Computed values

Within DFT-PBEsol, Sc2PdCuAl4 (Amm2) is found to have an average volume per atom of 17 A^3/atom. CoSBr (C2/m) was studied in r2SCAN+rVV10, where its average volume per atom equals 19 A^3/atom. Within DFT (LDA), tetragonal CsBrF (I4/mmm) is found to have an average volume per atom of 28 A^3/atom. Within DFT-HSE06, monoclinic Co₄Ir₈Mo₃Ta (Cm) is found to have an average volume per atom of 13 A^3/atom. cubic Ru₃CoV₄ (Im-3m) was studied in r2SCAN+rVV10, where its average volume per atom equals 13 A^3/atom. Within MS0, monoclinic ScYSe₂ (Cm) is found to have an average volume per atom of 22 A^3/atom. Within DFT-PBEsol, orthorhombic Cu₁₀Ni₅Co (Cmmm) is found to have an average volume per atom of 11 A^3/atom. Within HSE06+D3, monoclinic Ge₃As₂P (C2/m) is found to have an average volume per atom of 23 A^3/atom. triclinic FeAuF₆ (P-1) was studied in rev-vdW-DF2, where its average volume per atom equals 14 A^3/atom. Within MACE-MPA-0 (machine-learned potential), Zr2TiSnO8 (C222) is found to have an average volume per atom of 14 A^3/atom. Within PET-OMat-S (machine-learned potential), Zn2VO4 (C2/m) is found to have an average volume per atom of 12 A^3/atom. orthorhombic CdPb₃SeTe₃ (Amm2) was studied in DFT-r2SCAN, where its average volume per atom equals 32 A^3/atom.